DFT results

Q: What does r²SCAN+SOC give for Au₂Cu in C2/m (lattice parameters set to PdAu₂ values)?
A: The density of electronic states g(E) within roughly 0.2 eV on either side of the Fermi level is 0.291 states/eV per atom.

Q: What does HISS give for ferroelectric LiNbO3 in R3c?
A: The calculated bandgap energy is 5.82 eV.
Measurements on it find an optical gap of 3.9 eV (single crystal, 298 K, approximate, absorption edge near 320 nm, undoped, unreduced).

Q: What does r2SCAN give for BaAgInGa2 in Imm2 (remark: doubtful: two programs disagree under PBEsol)?
A: The cell length c is 11.71 Å.

Q: What does HSE06 give for SnSrTeO₆ in P312?
A: The calculated bandgap energy is 4.60 eV.

Q: What does PET-OMat-S (machine-learned potential) give for CdSr₂I₆ in C2/m (remark: doubtful: it includes the strain energy of another functional's geometry)?
A: The ΔE_f is -1.45 eV atom⁻¹.

Task: estimate the PBEsol result for In6N3PAs2 in P31m.
Answer: density of electronic states g(E) within roughly 0.4 eV on either side of the Fermi level 0.155 states/eV per atom, VRH shear modulus G 26.24 GPa, E_Hill 70.94 GPa, second-order elastic constant C11 110.9 GPa, second-order elastic constant C12 62.93 GPa and second-order elastic constant C13 54.86 GPa

Q: What does r²SCAN0 give for Ag2Cu2TiTe4 in I-42m?
A: The calculated E_g (direct) is 2.619 eV.

Task: estimate the r2SCAN result for PtRh₂Ru in I4̄m2 (uniaxial strain ε = +1.5% along [001]).
Answer: ⟨ε_⊥⟩ -0.449 %

Q: What does r2SCAN give for CuNiHf₄ in P4/mmm?
A: The density of electronic states g(E) within roughly 0.2 eV on either side of the Fermi level is 0.646 states/eV per atom.

Task: estimate the HSE06 result for Sc2Se3 in C2/m.
Answer: mass density 4.466 g/cm^3, average nearest-neighbor distance ⟨d_NN⟩ 2.638 Å, lattice parameter a 14.35 Å, cell length b 3.868 Å, cell length c 9.070 Å and conventional unit-cell parameter β 105.1 deg
Experimentally, Sc2Se3 (Sc2S3 type, orthorhombic, Fddd) has a density of 4.55 g/cm³ (298 K).

Task: estimate the AM05 result for ZrAg₃KSe₄ in P4̄3m (uniaxial strain ε = +0.8% along [110]).
Answer: strain energy E_s 0.043 meV/atom and axial stress under uniaxial loading (tensile positive) 0.062 GPa

Q: What does HSE06 give for GaPt₆Mg in P4/mmm?
A: The lowest q = 0 optical phonon frequency ν_opt (minus sign if imaginary) is 73.02 cm⁻¹.

Task: estimate the HSE06 result for wurtzite Si₀.₅Ge₀.₅ in P6₃mc (-1.2% (0001) biaxial strain).
Answer: calculated bandgap energy 0.98 eV
When Si0.5Ge0.5 (alloy, amorphous) is measured, the optical gap is 1.45 eV (film, hydrogenated a-Si,Ge:H, about 50 at.% Ge, glow discharge, Tauc plot).

Task: estimate the PET-OMat-S (machine-learned potential) result for AlMg₂AgO₄ in I4̄2m.
Answer: VRH shear modulus G 37.67 GPa, E_Hill 101.7 GPa, second-order elastic constant C11 156.2 GPa, second-order elastic constant C12 96.84 GPa, second-order elastic constant C13 100.1 GPa and second-order elastic constant C33 120.8 GPa

Q: What does PET-OMat-S (machine-learned potential) give for HfPdAgSi2 in I-4m2?
A: The VRH shear modulus G is 35.78 GPa, the E_Hill is 99.27 GPa, the second-order elastic constant C11 is 165.7 GPa, the second-order elastic constant C12 is 143.9 GPa, the second-order elastic constant C13 is 122.6 GPa and the second-order elastic constant C33 is 213.7 GPa.

Task: estimate the HSE06 result for Ru2AlSi in Fm-3m (+0.5% uniaxial strain along [110]) (remark: without LO-TO splitting).
Answer: highest Γ-point phonon frequency 364 cm⁻¹